Computed values

Stillinger-Weber (force field) gives Hg3SSe2 (space group P3m1) (remark: without LO-TO splitting) a highest Γ-point phonon frequency of 338 cm⁻¹.

DFT-LDA predicts that TaPd2Pt (space group P4/mmm) (remark: without LO-TO splitting) has a highest Γ-point phonon frequency of 211 cm⁻¹.

GGA-PBEsol predicts that Na2CdSnSe4 (space group I-4) (on the lattice of Na2CdSnS4) (remark: without LO-TO splitting) has a highest Γ-point phonon frequency of 268 cm⁻¹.

GGA-PBEsol predicts that MgPb3S4 (space group C2/m) (remark: without LO-TO splitting) has a highest Γ-point phonon frequency of 252 cm⁻¹.

PET-OMAD-S (machine-learned potential) gives Zn2Y2Cu2As3P (space group Cm) (-1% biaxial strain in the (001) plane) (remark: without LO-TO splitting) a highest Γ-point phonon frequency of 295 cm⁻¹.

HSE06+D3(BJ) gives Ca2PbBr6 (space group C2/m) (+2.4% biaxial strain in the (001) plane) (remark: without LO-TO splitting) a highest Γ-point phonon frequency of 227 cm⁻¹.

GGA-PBEsol gives W4Mo (space group Fmmm) (remark: without LO-TO splitting) a highest Γ-point phonon frequency of 242 cm⁻¹.

r²SCAN gives B2 CoFe (space group Pm-3m) (-3% biaxial strain in the (111) plane, other dimensions held) (remark: without LO-TO splitting) a highest Γ-point phonon frequency of 317 cm⁻¹.

r²SCAN+rVV10 predicts that Nb3Se2 (space group I4/mmm) (remark: without LO-TO splitting) has a highest Γ-point phonon frequency of 290 cm⁻¹.

GGA-PBEsol gives Sr2Li2CoO2S2 (space group I4/mmm) (remark: without LO-TO splitting) a highest Γ-point phonon frequency of 568 cm⁻¹.

GGA-PBEsol gives La2ScAg3 (space group P4/mmm) (remark: without LO-TO splitting) a highest Γ-point phonon frequency of 179 cm⁻¹.

GGA-PBEsol gives BaWSe4 (space group I4_1/a) (remark: without LO-TO splitting) a highest Γ-point phonon frequency of 317 cm⁻¹.

r²SCAN gives CaLa2Zn (space group P4/mmm) (+1.6% biaxial strain in the (100) plane) (remark: without LO-TO splitting) a highest Γ-point phonon frequency of 129 cm⁻¹.

rVV10 predicts that BiScSeTe2 (space group R-3m) (remark: without LO-TO splitting) has a highest Γ-point phonon frequency of 224 cm⁻¹.

BEEF-vdW predicts that nickel trialuminide (NiAl3) (space group Pmmm) (remark: without LO-TO splitting) has a highest Γ-point phonon frequency of 373 cm⁻¹.

DFT-LDA predicts that BiSbAs2 (space group R3m) (+1% uniaxial strain along [1-100]) (remark: without LO-TO splitting) has a highest Γ-point phonon frequency of 210 cm⁻¹.